Calculated properties

compound, space group, case, method, remark, result
V2MnRu3, P4/mmm, "(101) surface plane, 8.5 Å thick film", r2SCAN meta-GGA, not the ground state, avg. NN distance r_NN 2.497 angstrom; height difference between the highest and lowest nuclei in the film 7.406 angstrom; minimum atomic pair distance r_min 2.303 angstrom
GaAl2As3, Pmn21, -, optB88-vdW, -, theoretical band gap 1.33 eV
NbPtS2Se2, Pm, "sheet, 3 layers", DFT (PBEsol), -, electronic DOS in a window of about ±0.2 eV centered on the Fermi energy 0.532 states/eV per atom
silver nitrate, P21212, "Na incorporated on the Ag sublattice, 1 in every 8 substituted", HSE06 hybrid DFT, -, theoretical largest spacing between adjacent energy levels near the Fermi level 3.926 eV; theoretical ε(lowest unoccupied) − ε(highest occupied) 3.926 eV
TiPd3Zn2, P4/mmm, "(101) surface plane, 11.0 Å thick film", HSE03, -, electronic DOS in a window of about ±0.2 eV centered on the Fermi energy 0.354 states/eV per atom; spin polarization P close to the Fermi level 23.47 %; maximum local spin moment 1.010 μ_B
Hf2TiSiC4, P3m1, "(11-20) surface plane, 6.8 Å thick film", r²SCAN+D3(BJ)+SOC, -, theoretical E_g^dir 1.023 eV
Li2SiSe2S, Cmc21, -, PET-OMat-S+D3(BJ) (machine-learned potential), -, cell volume per atom 20.8 Å^3/atom
YScGe4, P2/c, -, r2SCAN meta-GGA, doubtful: the cell and its end members may not have kept one structure, alloy formation enthalpy from the I41/amd parent compounds YGe2 and ScGe2 17.61 meV atom⁻¹
Y2PtTe, R-3m, "(11-20) surface plane, 6.1 Å thick film", DFT (PBEsol), -, work function 3.34 eV
Zn7S3TeSe3, Cm, -, r2SCAN meta-GGA, -, E_f -0.84 eV per atom
copper disulfide, R-3m, "neutral missing Cu atom, 24-site supercell", HSE06 hybrid DFT, -, electronic DOS in a window of about ±0.4 eV centered on the Fermi energy 0.346 states/eV per atom
Zr8N7, C2/m, "O incorporated on the N sublattice (site 4 of 4), 1 in every 14 substituted", HSE06 hybrid DFT, -, electronic DOS in a window of about ±0.4 eV centered on the Fermi energy 0.297 states/eV per atom